{"compound": "CoNi2", "space_group": "R-3m", "system": "transition: Curie", "method": "r2SCAN linear response, Monte Carlo", "Curie temperature by linear response [K]": 1515}
{"compound": "L12 MnNi3", "space_group": "Pm-3m", "system": "transition: Curie", "experiment": "Curie temperature 750 K (Cu3Au type, ordered state)", "method": "r2SCAN linear response, Monte Carlo", "Curie temperature by linear response [K]": 1527}
{"compound": "FeB", "space_group": "Cmcm", "system": "transition: Curie", "experiment": "FeB (FeB type, Pnma): Curie temperature 598 K (bulk magnetic measurements)", "method": "r2SCAN linear response, Monte Carlo", "Curie temperature by linear response [K]": 852}